strontium magnesium antimonide (SrMg2Sb2) in P-3m1; DFT (PBEsol); CBM effective mass 0.30 m_e
aluminium tantalate in Cmc21, +0.75% (001) biaxial strain; DFT (PBEsol) (remark: doubtful); CBM effective mass 2.16 m_e
magnesium tin tantalum oxide (MgSnTa2O8) in Amm2, +0.5% (010) biaxial strain; r2SCAN meta-GGA; CBM effective mass 1.10 m_e
BaZnCO3F2 in P63/m, +3% (10-10) biaxial strain; DFT (PBEsol); CBM effective mass 0.53 m_e
magnesium zinc oxide (MgZn4O5) in Imm2; r2SCAN meta-GGA; CBM effective mass 0.23 m_e
MgCd3S2Se2 in Amm2, -2.4% biaxial strain in the (010) plane; r2SCAN meta-GGA; CBM effective mass 0.16 m_e
Si6GeC5 in P31m, +3% uniaxial strain along [11-20]; DFT (PBE); CBM effective mass 0.32 m_e
TiSiC2 in P3m1; DFT-LDA (remark: doubtful); CBM effective mass 0.29 m_e
thortveitite-type indium disilicate; r2SCAN meta-GGA; CBM effective mass 0.38 m_e
calcium barium hydride (CaBaH4) in P-6m2; PBE+D3(BJ); CBM effective mass 0.45 m_e
WMoSSe3 in Pmn21, -0.5% biaxial strain in the (010) plane; GFN1-xTB (tight binding); CBM effective mass 0.85 m_e
W2Mo2Se7Te in P3m1, +2% (0001) biaxial strain; PBE+D3(BJ) (remark: doubtful); CBM effective mass 0.61 m_e
BaSrTi2O6 in Cm, +1.5% shear strain between [100] and [010]; r2SCAN meta-GGA; CBM effective mass 0.71 m_e
inverse spinel magnesium gallate in Imma, uniaxial [010] strain of -0.8%; GLLB-SC; CBM effective mass 0.32 m_e
scandium indium selenide (ScInSe3) in Cm; DFT (PBE); CBM effective mass 0.16 m_e
LiAg3Cl4 in C2/m, +3% biaxial strain in the (001) plane, other dimensions held; DFT (PBEsol); CBM effective mass 0.30 m_e